When Si_N in a sheet of BN (on 1 of 16 sublattice sites) is calculated with HSE06@PBE, the calculated largest energy gap near the Fermi level is 2.541 eV, the calculated HOMO-LUMO gap is 2.037 eV, the total spin moment ms of the cell is 1 Bohr magnetons and the maximum spin magnetic moment on a single atom is 0.252 Bohr magnetons.
We ran MACE-MPA-0 (machine-learned potential) on P_As in chalcopyrite MgSiAs2 in I-42d (on 1 of 16 sublattice sites) and found that its substitutional energy is -0.22 eV.
We ran DFT (PBE) on CsPbIBr2 in P4/mmm and found that its volume is 46.4 Å³ per atom.
We ran r2SCAN meta-GGA on Ga2AlAsSb2 in P3m1 and found that its lattice constant a is 4.252 Å and its lattice parameter c is 10.37 Å.
We ran HSE06 hybrid DFT on In_Pb in Pb2HfTiO6 (lead hafnium titanium oxide) in I4mm (on 1 of 8 sublattice sites) and found that its calculated HOMO-LUMO gap is 1.343 eV, its total spin moment ms of the cell is 1 Bohr magnetons and its maximum spin magnetic moment on a single atom is 0.185 Bohr magnetons.
When Ge_As in cubic InAs in F-43m (doped with 25% germanium) is calculated with DFT (PBE) (remark: doubtful), the total spin moment ms of the cell is 0.402 Bohr magnetons and the maximum spin magnetic moment on a single atom is 0.068 Bohr magnetons.
We ran DFT-LDA on Mo3S5Se in Cm and found that its hole effective mass (harmonic mean over directions) is 0.706 mₑ.
When the (010) surface of SnGeSb2Te5 in Cm (6.2 Å film) is calculated with r2SCAN meta-GGA, the nearest-neighbor distance averaged over all atoms is 2.782 Å, the distance between the top and bottom atomic planes of the slab is 3.593 Å and the shortest interatomic distance d_min is 2.695 Å.